Computed values

We ran DFT-r2SCAN on Ni4Ir2Pt3 (No. 12) and found that its plasma frequency is 5.46 eV, its RMS Fermi velocity is 4.05 ×10⁵ m/s, its figure of merit ρ_0λ is 7.90 ×10⁻¹⁶ Ω m², its lowest free-carrier plasma energy is 4.82 eV, its largest principal plasma frequency is 6.29 eV and its resistivity scaling figure of merit ρλ for the best axis is 6.14 ×10⁻¹⁶ Ω m².

When Sr2CaPt7B2 (R-3m) is calculated with DFT-r2SCAN, the plasma frequency is 3.08 eV, the RMS Fermi velocity is 5.92 ×10⁵ m/s, the figure of merit ρ_0λ is 32.9 ×10⁻¹⁶ Ω m², the lowest free-carrier plasma energy is 2.39 eV, the largest principal plasma frequency is 4.13 eV and the resistivity scaling figure of merit ρλ for the best axis is 20.0 ×10⁻¹⁶ Ω m².

When Ca2Au4Al5 (No. 69) is calculated with DFT-r2SCAN, the plasma frequency is 4.04 eV, the RMS Fermi velocity is 6.93 ×10⁵ m/s, the figure of merit ρ_0λ is 22.2 ×10⁻¹⁶ Ω m², the lowest free-carrier plasma energy is 3.14 eV, the largest principal plasma frequency is 4.57 eV and the resistivity scaling figure of merit ρλ for the best axis is 17.7 ×10⁻¹⁶ Ω m².

When Mn2Ru (No. 227) is calculated with DFT-r2SCAN, the plasma frequency is 1.92 eV, the RMS Fermi velocity is 1.27 ×10⁵ m/s and the figure of merit ρ_0λ is 19.5 ×10⁻¹⁶ Ω m².

We ran DFT-r2SCAN on TmMn2Ge2 (No. 139) and found that its plasma frequency is 1.76 eV, its RMS Fermi velocity is 1.92 ×10⁵ m/s, its figure of merit ρ_0λ is 35.1 ×10⁻¹⁶ Ω m², its lowest free-carrier plasma energy is 1.62 eV, its largest principal plasma frequency is 2.02 eV and its resistivity scaling figure of merit ρλ for the best axis is 33.9 ×10⁻¹⁶ Ω m².

We ran DFT-r2SCAN on Y6Rh2S (P21/c) and found that its plasma frequency is 1.73 eV, its RMS Fermi velocity is 1.76 ×10⁵ m/s, its figure of merit ρ_0λ is 31.8 ×10⁻¹⁶ Ω m², its lowest free-carrier plasma energy is 1.47 eV, its largest principal plasma frequency is 1.96 eV and its resistivity scaling figure of merit ρλ for the best axis is 25.6 ×10⁻¹⁶ Ω m².

When LaRu2AsN (No. 63) is calculated with DFT-r2SCAN, the plasma frequency is 3.36 eV, the RMS Fermi velocity is 3.87 ×10⁵ m/s, the figure of merit ρ_0λ is 17.8 ×10⁻¹⁶ Ω m², the lowest free-carrier plasma energy is 2.75 eV, the largest principal plasma frequency is 3.93 eV and the resistivity scaling figure of merit ρλ for the best axis is 13.7 ×10⁻¹⁶ Ω m².

We ran r2SCAN+rVV10 on AgTiTe3 (No. 11) and found that its plasma frequency is 2.79 eV, its RMS Fermi velocity is 4.92 ×10⁵ m/s, its figure of merit ρ_0λ is 33.1 ×10⁻¹⁶ Ω m², its lowest free-carrier plasma energy is 2.04 eV, its largest principal plasma frequency is 3.52 eV and its resistivity scaling figure of merit ρλ for the best axis is 21.7 ×10⁻¹⁶ Ω m².

When NbCrB4 (No. 71) is calculated with DFT-r2SCAN, the plasma frequency is 3.15 eV, the RMS Fermi velocity is 3.56 ×10⁵ m/s, the figure of merit ρ_0λ is 19.4 ×10⁻¹⁶ Ω m², the lowest free-carrier plasma energy is 2.94 eV, the largest principal plasma frequency is 3.48 eV and the resistivity scaling figure of merit ρλ for the best axis is 16.3 ×10⁻¹⁶ Ω m².

When Sc2NiAl (No. 123) is calculated with DFT-r2SCAN, the plasma frequency is 3.76 eV, the RMS Fermi velocity is 4.12 ×10⁵ m/s, the figure of merit ρ_0λ is 15.6 ×10⁻¹⁶ Ω m², the lowest free-carrier plasma energy is 2.16 eV, the largest principal plasma frequency is 4.34 eV and the resistivity scaling figure of merit ρλ for the best axis is 12.2 ×10⁻¹⁶ Ω m².

When Ba3Zn4Ga4 (Immm) is calculated with DFT-r2SCAN, the plasma frequency is 3.48 eV, the RMS Fermi velocity is 4.28 ×10⁵ m/s, the figure of merit ρ_0λ is 18.3 ×10⁻¹⁶ Ω m², the lowest free-carrier plasma energy is 3.09 eV, the largest principal plasma frequency is 3.86 eV and the resistivity scaling figure of merit ρλ for the best axis is 14.6 ×10⁻¹⁶ Ω m².

When Mg2Ir2Si (No. 127) is calculated with DFT-r2SCAN, the plasma frequency is 4.72 eV, the RMS Fermi velocity is 5.65 ×10⁵ m/s, the figure of merit ρ_0λ is 14.1 ×10⁻¹⁶ Ω m², the lowest free-carrier plasma energy is 3.27 eV, the largest principal plasma frequency is 6.74 eV and the resistivity scaling figure of merit ρλ for the best axis is 7.22 ×10⁻¹⁶ Ω m².

We ran DFT-r2SCAN on PrNiGe3 (Cmmm) and found that its plasma frequency is 3.89 eV, its RMS Fermi velocity is 6.52 ×10⁵ m/s, its figure of merit ρ_0λ is 22.5 ×10⁻¹⁶ Ω m², its lowest free-carrier plasma energy is 2.43 eV, its largest principal plasma frequency is 4.54 eV and its resistivity scaling figure of merit ρλ for the best axis is 16.7 ×10⁻¹⁶ Ω m².

When Sc2Co3Ge5 (Cmc21) is calculated with DFT-r2SCAN, the plasma frequency is 3.12 eV, the RMS Fermi velocity is 3.47 ×10⁵ m/s, the figure of merit ρ_0λ is 18.8 ×10⁻¹⁶ Ω m², the lowest free-carrier plasma energy is 1.35 eV, the largest principal plasma frequency is 4.67 eV and the resistivity scaling figure of merit ρλ for the best axis is 8.65 ×10⁻¹⁶ Ω m².

When La2Ru3Si5 (No. 128) is calculated with DFT-r2SCAN, the plasma frequency is 1.71 eV, the RMS Fermi velocity is 2.28 ×10⁵ m/s, the figure of merit ρ_0λ is 42.5 ×10⁻¹⁶ Ω m², the lowest free-carrier plasma energy is 1.56 eV, the largest principal plasma frequency is 1.99 eV and the resistivity scaling figure of merit ρλ for the best axis is 33.9 ×10⁻¹⁶ Ω m².

We ran DFT-r2SCAN on Ti3Nb (No. 59) and found that its plasma frequency is 3.93 eV, its RMS Fermi velocity is 3.02 ×10⁵ m/s, its figure of merit ρ_0λ is 10.0 ×10⁻¹⁶ Ω m², its lowest free-carrier plasma energy is 3.80 eV, its largest principal plasma frequency is 4.18 eV and its resistivity scaling figure of merit ρλ for the best axis is 8.69 ×10⁻¹⁶ Ω m².

When Ba2Pd3SnSb4 (No. 115) is calculated with r2SCAN+rVV10, the plasma frequency is 3.12 eV, the RMS Fermi velocity is 5.55 ×10⁵ m/s, the figure of merit ρ_0λ is 30.2 ×10⁻¹⁶ Ω m², the lowest free-carrier plasma energy is 1.50 eV, the largest principal plasma frequency is 3.67 eV and the resistivity scaling figure of merit ρλ for the best axis is 22.4 ×10⁻¹⁶ Ω m².

We ran DFT-r2SCAN on Mo2Rh2Pt (No. 15) and found that its plasma frequency is 3.66 eV, its RMS Fermi velocity is 3.04 ×10⁵ m/s, its figure of merit ρ_0λ is 12.4 ×10⁻¹⁶ Ω m², its lowest free-carrier plasma energy is 3.33 eV, its largest principal plasma frequency is 3.91 eV and its resistivity scaling figure of merit ρλ for the best axis is 10.8 ×10⁻¹⁶ Ω m².

When CePt2In (P63/mmc) is calculated with DFT-r2SCAN, the plasma frequency is 3.78 eV, the RMS Fermi velocity is 3.01 ×10⁵ m/s, the figure of merit ρ_0λ is 14.5 ×10⁻¹⁶ Ω m², the lowest free-carrier plasma energy is 3.22 eV, the largest principal plasma frequency is 4.03 eV and the resistivity scaling figure of merit ρλ for the best axis is 13.2 ×10⁻¹⁶ Ω m².

When Sr3Pd7Sb2 (No. 10) is calculated with DFT-r2SCAN, the plasma frequency is 3.20 eV, the RMS Fermi velocity is 5.01 ×10⁵ m/s, the figure of merit ρ_0λ is 25.6 ×10⁻¹⁶ Ω m², the lowest free-carrier plasma energy is 2.52 eV, the largest principal plasma frequency is 3.52 eV and the resistivity scaling figure of merit ρλ for the best axis is 21.3 ×10⁻¹⁶ Ω m².

When Pt2CuAg (No. 160) is calculated with DFT-r2SCAN, the plasma frequency is 7.04 eV, the RMS Fermi velocity is 8.55 ×10⁵ m/s, the figure of merit ρ_0λ is 8.63 ×10⁻¹⁶ Ω m², the lowest free-carrier plasma energy is 4.91 eV, the largest principal plasma frequency is 7.89 eV and the resistivity scaling figure of merit ρλ for the best axis is 6.96 ×10⁻¹⁶ Ω m².

We ran DFT-r2SCAN on Mg3Ga5 (No. 63) and found that its plasma frequency is 4.31 eV, its RMS Fermi velocity is 8.08 ×10⁵ m/s, its figure of merit ρ_0λ is 23.3 ×10⁻¹⁶ Ω m², its lowest free-carrier plasma energy is 3.36 eV, its largest principal plasma frequency is 5.28 eV and its resistivity scaling figure of merit ρλ for the best axis is 16.1 ×10⁻¹⁶ Ω m².

When Cu6GaGe (P-6m2) is calculated with DFT-r2SCAN, the plasma frequency is 7.42 eV, the RMS Fermi velocity is 9.36 ×10⁵ m/s, the figure of merit ρ_0λ is 8.72 ×10⁻¹⁶ Ω m², the lowest free-carrier plasma energy is 7.13 eV, the largest principal plasma frequency is 7.96 eV and the resistivity scaling figure of merit ρλ for the best axis is 7.79 ×10⁻¹⁶ Ω m².

We ran DFT-r2SCAN on MnCoPtGa (No. 216) and found that its plasma frequency is 5.63 eV, its RMS Fermi velocity is 8.03 ×10⁵ m/s, its figure of merit ρ_0λ is 13.1 ×10⁻¹⁶ Ω m² and its spin polarization of the current is 89 %.